DFT results

1. ruthenium trioxide in P6322, no. 182, S on the O site, 1 in every 18 substituted: r2SCAN+rVV10 density of states N(E) averaged over approximately E_F ± 0.4 eV 0.484 states/eV per atom
2. ordered Ba2Si0.5Ge0.5 in R-3m, no. 166: r2SCAN50 (remark: doubtful) calculated largest eigenvalue gap in the neighborhood of the Fermi level 2.084 eV